Calculated properties

low-cristobalite SiO2 (101) facet terminated by single silanols at 4.9/nm², N atom (in C4H12N2Si; bonded to 2 C and Si; N-C 1.45 Å, N-Si 1.69 Å) of the adsorbed product of the step O-SiH(NMe2)2* + H → O-SiH(NMe2)(NMeCH2)* + H2 (earlier: SiH(NMe2)3 binds at O-H and loses NMe2 as HNMe2), adsorbate coverage of 0.61 per nm² by HSE06 ΔSCF on r²SCAN+rVV10 geometries (remark: not checked against measurements; the product may have lower forms) -> N 1s BE shift relative to N coordinated to 2 C and one Si in tris(dimethylamino)silane (TDMAS) vapor 0.36 eV